DFT results

r2SCAN+rVV10 predicts that Ga2B2N3Sb (P3m1) has a DOS within ~0.2 eV of E_F of 0.165 states/eV per atom. DFT-r2SCAN predicts that CrRu2ZnHg (Pmmn) has a DOS within ~0.4 eV of E_F of 0.788 states/eV per atom. DFT-HSE06 predicts that Ba2IrAu (R3m) (remark: doubtful: it includes the strain energy of another functional's geometry) has an E_form of -0.30 eV per atom. PBEsol+D3(BJ) gives germanium disulphide (GeS2) (I-42d) ((100) in-plane biaxial strain of -1%) a hole effective mass m_h* harmonically averaged over directions of 0.481 m₀, a strain energy E_s of 1.027 meV/atom and an average in-plane normal stress (+ tensile, − compressive) of -0.781 GPa. CAM-B3LYP gives MgCu2In2S5 (Cm) a calculated band gap of 3.53 eV. HISS predicts that Ti3Al (P63/mmc) (-2.4% biaxial strain in the (10-10) plane) has a strain energy E_s of 12.27 meV/atom and an average in-plane normal stress (+ tensile, − compressive) of -6.101 GPa. DFT-PBEsol predicts that GeSi8C (R3m) has a V/N of 18.3 Å³/atom. DFT-HSE06 gives an isolated sheet of ordered Hf0.75Ti0.25S2 a calculated band gap of 1.58 eV. rigid-ion Morse (force field) predicts that MnZrO3 (R3c) has a V/N of 12.4 Å³/atom. QSGW predicts that LiRhS2 (R-3m) has a calculated band gap of 2.06 eV. DFT-r2SCAN predicts that Pb2Zn2SeTe3 (Pmm2) has a V/N of 28.0 Å³/atom. r2SCAN+rVV10 predicts that C12H28NiP2Se4 (P2_1/c) (6 GPa) (remark: doubtful) has a hole effective mass m_h* harmonically averaged over directions of 7.428 m₀. DFT-PBEsol gives CrCo3 (Pmmn) (same cell size and shape as CrRu3) (remark: doubtful) a longitudinal wave velocity of the polycrystalline aggregate of 4.154 km/s, a transverse elastic wave velocity in the polycrystal of 3.043 km/s and a Debye temperature from elastic wave velocities of 417.0 K. EAM (force field) predicts that FeNi5 (Cmmm) has a bulk modulus K of 167 GPa. rev-vdW-DF2 predicts that ordered CdS0.5Te0.5 (Amm2) has a calculated band gap of 0.00 eV. MGGAC gives ordered Ba0.75Ca0.25O (Cmmm) a hole effective mass m_h* harmonically averaged over directions of 0.993 m₀. DFT-r2SCAN predicts that KReF6 (R-3m) has a magnetic moment per atom of 0.25 Bohr magnetons per atom. DFT-r2SCAN gives Cu3Sn2Sb (P4/mmm) an E_form of 0.34 eV per atom. rev-vdW-DF2 gives Bi2Sb2S3 (R-3m) an E_form of -0.33 eV per atom. DFT (LDA) predicts that MoMn2Al5 (I4/mmm) (-4.5% uniaxial deformation along [100]) has a DOS within ~0.2 eV of E_F of 0.631 states/eV per atom, a spin polarization ratio near the Fermi energy of -8.18 % and a maximum site-projected spin moment of 2.103 μ_B. DFT-r2SCAN predicts that NiCo3Ge3Si (R3) (-2.4% (10-10) biaxial strain, out-of-plane dimension fixed) has a DOS within ~0.2 eV of E_F of 0.388 states/eV per atom, a strain energy E_s of 19.74 meV/atom and an average in-plane normal stress (+ tensile, − compressive) of -12.07 GPa. BLYP+SOC gives CdCoF5 (Immm) (spins ferromagnetic) a magnetic moment per atom of 0.48 Bohr magnetons per atom. DFT-r2SCAN gives cubic perovskite lithium metatantalate (remark: doubtful) a hole effective mass m_h* harmonically averaged over directions of 1.623 m₀. r2SCAN+rVV10 gives Sc4Ag2InAl (R-3m) a calculated band gap of 0.00 eV.